Computed values

Q: What does r2SCAN+rVV10 give for Mo0.75W0.25S2 on MoSi2N4?
A: The binding energy is 20.17 meV/Å², the spacing is 3.333 Å and the interface dipole is 0.124 eV.

Task: estimate the r2SCAN+rVV10 result for BaWO4(101) with a W(110) overlayer.
Answer: spacing 2.22 Å

Q: What does r2SCAN+rVV10 with HSE06 band edges give for F-43m AlAs(110)/P42/mnm ZnF2(100)?
A: The valence offset (film less substrate) is 4.86 eV and the conduction offset (film less substrate) is 0.69 eV.

Task: estimate the r²SCAN result for substitutional Sn on the Si site at the C54-TiSi2(311)/Si(111) interface (0.43×10¹⁴ atoms/cm²) (remark: the contact is strongly strained; an idealized interface; this method failed its lab check).
Answer: segregation energy (from the interior of Si) -0.49 eV and segregation energy (from the interior of C54-TiSi2) -0.84 eV

Task: estimate the r2SCAN+rVV10 with HSE06 band edges result for P63/mmc Mo2GaC(0001) on Pnma MoO3(100) (remark: this method failed a lab check: a barrier's change between two metals on one substrate).
Answer: electron barrier 0.26 eV and hole barrier 2.95 eV

Q: What does r2SCAN+rVV10 give for F-43m BeTe(110) grown on P-4m2 AlGaAs2(112) [zincblende (110)], lattice match 2?
A: The work of separation is 1.47 J/m², the shortest distance across is 2.22 Å and the interface dipole is -0.11 eV.

Q: What does r2SCAN with hybrid band edges give for amorphous Y0.7Al0.3O1.09N0.27 on monolayer WS2 (remark: a learned potential made the glass; this method failed its lab check)?
A: The electron barrier is 2.818 eV and the hole barrier is -0.444 eV.

Task: estimate the r2SCAN+rVV10 with HSE06 band edges result for P63/mmc MoSe2(0001) on P-43m Cu3TaSe4(110).
Answer: valence offset (film less substrate) -0.35 eV and conduction offset (film less substrate) -1.34 eV

Q: What does r²SCAN give for copper in an interstitial site at the sevenfold interface of a CoSi2(001) film on Si(001) (1.69×10¹⁴ atoms/cm²) (remark: another sort of site lies lower; the contact is strongly strained; a lone dopant may differ; an idealized interface; this method failed its lab check)?
A: The segregation energy (from the interior of Si) is -1.83 eV, the segregation energy (from the interior of CoSi2) is -1.28 eV and the partition energy (inside CoSi2 less inside Si) is -0.54 eV.

Q: What does HSE06 with spin–orbit coupling give for the Al0.4375Ga0.5625As0.4375P0.5625/AlAs0.6875P0.3125 heterojunction, coherently strained to (001)-oriented In0.1875Al0.8125P?
A: The electron barrier from the first layer into the second is -0.290 eV, the hole barrier from the first layer into the second is 0.166 eV, the theoretical first layer's gap is 2.037 eV and the theoretical second layer's gap is 1.913 eV.

Task: estimate the r2SCAN+rVV10 with HSE06 band edges result for I-42d CdSnAs2(100) on F-43m InP(100), fit 2 (remark: not checked against measurements).
Answer: valence offset (film less substrate) 0.53 eV and conduction offset (film less substrate) -0.66 eV

Task: estimate the a dielectric-dependent hybrid with spin–orbit coupling result for BiAlO3/CaHf0.5Sn0.5O3 on BiAl0.75Y0.25O3(001).
Answer: hole barrier from the first layer into the second 1.134 eV, theoretical first layer's gap 2.864 eV and theoretical second layer's gap 7.087 eV

Task: estimate the r²SCAN result for S_Si at the Y3Si5(0001)/Si(111) interface (1.3×10¹⁴ atoms/cm²) (remark: a lone dopant may differ; an idealized interface; this method failed its lab check).
Answer: energy relative to the main interface site (as an interstitial, in the interior of Si) 2.78 eV, energy relative to the main interface site (in place of Si, in the interior of Si) 2.76 eV, energy relative to the main interface site (in place of Si, in the sixth atomic layer of Si) 2.74 eV, energy relative to the main interface site (in place of Si, in the third atomic layer of Si) 2.57 eV, energy relative to the main interface site (in place of Si, in the first atomic layer of Si) 1.59 eV and energy relative to the main interface site (in place of Si, in the second atomic layer of Y3Si5) 0.00 eV

Q: What does r2SCAN+rVV10 with HSE06 band edges give for monolayer WSe2 on Bi(0001) (remark: this method failed a lab check: a barrier's change between two contacts, against spectra)?
A: The electron barrier is 0.439 eV and the hole barrier is 1.31 eV.

Q: What does HSE06 with spin–orbit coupling give for the Zn0.5Mg0.5Se0.5Te0.5/InP heterojunction, coherently strained to (110)-oriented InP (remark: this method failed a lab check: barrier for electrons)?
A: The electron barrier from the first layer into the second is -0.744 eV.

Q: What does r2SCAN+rVV10 with HSE06 band edges give for the Pnnm CrB4(001)/P63/mmc MoTe2(0001) interface (remark: this method failed a lab check: a barrier's change between two metals on one substrate)?
A: The electron barrier is 0.47 eV and the hole barrier is 0.74 eV.